Computed values

Al-substituted polar orthorhombic ZrO₂ with Al on 6.25% of cation sites, having compensating vacancies on 1.56% and uncompensated vacancies on 3.12% of its O sites (zero pressure, one Zr₃₀Al₂O₆₁ SQS) was studied in LDA (remark: not checked against measurements), where its lattice parameter a equals 5.182 Å, its cell length b equals 4.991 Å and its c-axis lattice parameter equals 4.994 Å.

wurtzite-structure AlN containing 12.5 at.% indium and 12.5 at.% lanthanum relative to total cations (zero pressure, one Al₃₆In₆La₆N₄₈ SQS) was studied in r2SCAN+rVV10, where its mass density equals 4.562 g/cc, its effective IR-active phonon frequency for E ⊥ c equals 525 cm-1 and its effective frequency of polar phonons polarized along c equals 471 cm-1.